Compound & Space group & Case & Functional & Result \\
\hline
CaCd2Sb2 & P-3m1 & (10-11) surface, 10.6 Å film & PBEsol & computed band gap 0.47 eV \\
HfZrTiN3 & C2 & B-for-N substitution (site 2 of 3), site fraction 1/15 & SevenNet-l3i5 (machine-learned potential) & substitution energy 2.01 eV \\
Bi4Sb2Te9 & Cm & - & PBE+D3(BJ) & volume 33.0 Å³ per atom \\
periclase (MgO) & - & N-for-O substitution, site fraction 1/16 & PBEsol & lattice constant a 4.223 Å; mean distance from the doped site to its 6 nearest neighbours 2.127 Å; change in volume per atom 0.967 % \\